Simulation summary

formula; case; theory; remark; quadrupole coupling C_Q of ¹⁷O [MHz]; field-gradient asymmetry η
amorphous In-Ga-Zn-O (In:Ga:Zn = 1:3:6); "O atom (bonded to 1 In, 1 Ga and 2 Zn; 3.26 Å from the defect) at an O vacancy (charge 0; the missing O was bonded to 1 In, 1 Ga and 2 Zn; nearest metals Ga at 1.7 Å, Zn at 1.7 Å, Zn at 1.9 Å, In at 2.8 Å and Ga at 3.5 Å)"; r²SCAN; "such values missed their lab check; a learned potential made the glass"; -2.29; 0.40